Calculated properties

[HSE06 ΔSCF on r2SCAN geometries] rutile GeO2 (P42/mnm), Al on Ge's site next to Sb on Ge's site, charge 0, atom: Sb with 6 O at 1.93 to 1.97 Å, part of the defect (remark: such values missed their lab check, which had only other elements): Sb 3d binding energy minus that of antimony substituting for germanium in charge state +1 = -0.44 eV
[r2SCAN ΔSCF] zinc-blende GaSb (F-43m), Si-on-Sb substitution, charge -1, atom: Sb with 4 Ga at 2.65 to 2.69 Å, 4.3 Å from the defect (remark: such values missed their lab check, which had only other elements; one k-point can split like atoms by about 0.3 eV): E_B(Sb 3d) − E_B(Sb 3d, perfect crystal) = -0.23 eV, initial-state contribution to the Sb 3d core-level shift relative to the perfect crystal = -0.23 eV, ΔE_B(Sb 3d) due to final-state effects (vs. the pristine host) = 0.00 eV